Within DFT (r2SCAN), NbMoSi₄ (C2/m) (under 1.5 GPa) is found to have an average DOS within approximately ±0.2 eV of the Fermi level of 0.264 states/eV per atom.